Calculated properties

We ran RPBE//rev-vdW-DF2 on Ru(chd)(CO)3 adsorbed on Ru(0001) (chd: 1,3-cyclohexadiene) (remark: the same calculation in rev-vdW-DF2 missed its lab check on binding energies) and found that its harmonic ΔG_ads at 200 °C, 10 Pa is 0.40 eV, its harmonic ΔG_ads at 300 °C, 10 Pa is 0.74 eV and its harmonic ΔG_ads at 400 °C, 10 Pa is 1.08 eV.
When atomic Br adsorbed on Mo/Si-terminated tetragonal MoSi2(110) is calculated with RPBE//rev-vdW-DF2 (remark: the same calculation in rev-vdW-DF2 missed its lab check on binding energies), the harmonic ΔG_ads at 200 °C, 10 Pa is -1.83 eV, the harmonic ΔG_ads at 300 °C, 10 Pa is -1.63 eV and the harmonic ΔG_ads at 400 °C, 10 Pa is -1.43 eV.
We ran optB88-vdW//rev-vdW-DF2 on CH3NH2 adsorbed on Mo(110) (remark: the same calculation in rev-vdW-DF2 missed its lab check on binding energies) and found that its harmonic ΔG_ads at 200 °C, 10 Pa is -0.08 eV, its harmonic ΔG_ads at 300 °C, 10 Pa is 0.16 eV and its harmonic ΔG_ads at 400 °C, 10 Pa is 0.40 eV.
When AlF3 adsorbed on Al/Ni-terminated NiAl(110) is calculated with RPBE//rev-vdW-DF2 (remark: the same calculation in rev-vdW-DF2 missed its lab check on binding energies), the harmonic ΔG_ads at 200 °C, 10 Pa is 0.06 eV, the harmonic ΔG_ads at 300 °C, 10 Pa is 0.32 eV and the harmonic ΔG_ads at 400 °C, 10 Pa is 0.57 eV.